formula & space group & method & result \\
\hline
Hg$_{4}$ZnSeTe$_{4}$ & Cm & GGA-PBEsol & calculated density 7.604 g/cm^3; ⟨d$_{NN}$⟩ 2.676 Å; cell parameter a 14.84 Å; b 4.489 Å; c-axis length 10.96 Å; interaxial angle β in the conventional cell 119.4 ° \\
Au2Cu3 & R-3m & r²SCAN & formation energy 0.04 eV per atom \\